When Rb2LiAgThO4 (space group Cm) is calculated with r2SCAN+D3(BJ) (remark: doubtful: the cell and its end members may not have kept one structure), the energy relative to the composition-weighted average of Rb₂Li₂ThO₄ and Rb₂Ag₂ThO₄ in their C2/m forms is 21.84 meV/atom.